Formula & Space group & System & observed & Method & Remark & Work function [eV] \\
\hline
WMo & - & slab model of the (001) surface, t$_{film}$ ≈ 10 Å, surface ∥ parent {211}_cubic, outermost W → Nb & - & DFT-PBE & - & 3.62 \\
C16 Al$_2$Cu (101) surface & - & 3.8 Å slab & - & DFT-PBE & - & 4.43 \\
NbMoAs$_2$ (100) surface & Imm2, no. 44 & 5.0 Å slab & - & DFT-r2SCAN & - & 4.54 \\
In$_2$Al$_2$Se$_3$Te$_3$ & - & Cl$_{Te}$ defect (next to 1 Al and 2 In) in a sheet, 1 out of 6 & - & DFT-PBE & - & 4.79 \\
CoNiSi$_2$As$_2$ (11-20) surface & R3m, no. 160 & 8.2 Å slab & - & DFT (LDA) & - & 4.76 \\
B20 NiSi & P213 & (001) surface, 6.7 Å film & NiSi (Pnma): work function 4.84 eV & DFT-PBEsol & - & 4.69 \\
Sn & - & slab model of the (001) surface, around 9 angstroms thick, outermost tin swapped out for bismuth & - & DFT-PBEsol & doubtful & 3.84 \\
TiPtSi$_2$ & - & slab model of the (010) surface, thickness ≈ 11 Å, indices referred to the ordered cell, Ge substituted for the outermost Si & - & rVV10 & - & 4.18 \\
RuIr & - & slab model of the (110) surface, t$_{film}$ ≈ 8 Å, surface ∥ parent {100}_cubic, outermost Ir → Ni & - & DFT (LDA) & - & 5.20 \\
Ca$_2$CuO$_3$ (010) surface & Immm, no. 71 & 3.8 Å slab & - & revPBE & - & 3.50 \\
Ru2Pt & Immm & (001) surface, 8.2 Å film & - & DFT-PBEsol & - & 4.36 \\
δ′-Ti$_2$N (100) surface & - & 10.3 Å slab & - & DFT-PBEsol & - & 3.33 \\
Pt2Si & I4/mmm & (101) surface, 9.9 Å film & Pt2Si (I4/mmm): work function 5.6 eV (approximate mid-value of reported values) & optB86b-vdW & - & 5.17 \\
WMoGe$_2$Si$_2$ (100) surface & C2/m, no. 12 & 8.1 Å slab & - & DFT-PBE & - & 4.46 \\
LiPt (11-20) surface & P-6m2, no. 187 & 5.5 Å slab & - & DFT (LDA) & - & 4.07 \\
Ta$_2$MoWS$_8$ & - & 2D sheet & - & DFT-PBEsol & - & 5.91 \\
NiCuAl$_2$ (110) surface & P4/mmm, no. 123 & 8.2 Å slab & - & DFT-PBEsol & - & 4.79 \\
ScInN$_2$ (110) surface & P4/mmm, no. 123 & 6.8 Å slab & - & DFT-PBEsol & - & 3.90 \\
TaWMo (010) surface & Fmm2, no. 42 & 4.6 Å slab & - & DFT-PBE & - & 4.56 \\
Sb$_8$PTe$_{11}$ & - & 2D sheet & - & DFT-PBE & doubtful & 4.99 \\
ScNbB$_2$ (100) surface & Pmn2$_1$, no. 31 & 9.5 Å slab & - & DFT-PBE & - & 3.50 \\
In$_2$AsBi & - & Se$_{As}$ defect in a sheet, x_Se = 25% & - & DFT-r2SCAN & doubtful & 4.23 \\
L12 PtNi3 & Pm-3m & (111) surface, 6.3 Å film & - & DFT-PBE & - & 5.15 \\
HfPtSi2 & Pmn21 & (100) surface, 8.2 Å film & - & DFT-PBEsol & - & 4.32 \\